First-principles data

| compound | functional | remark | d(Mo–O) in the adsorbate [Å] |
|---|---|---|---|
| MoOCl2 adsorbed on Si-terminated Mo3Si(110) | rev-vdW-DF2 | some starts fell apart, so it may be short-lived | 2.09 |
| MoO(HCl)(NH2)Cl3 on Mo/N-terminated β-Mo2N(001) | rev-vdW-DF2 | some starts fell apart, so it may be short-lived | 1.96 |
| MoO(CH3)Cl3 adsorbate on Mo(111) | rev-vdW-DF2 | some starts fell apart, so it may be short-lived | 2.00 |
| MoOBr4 adsorbed on Si-terminated hexagonal MoSi2(10-11) | rev-vdW-DF2 | the surface itself rearranges | 2.19 |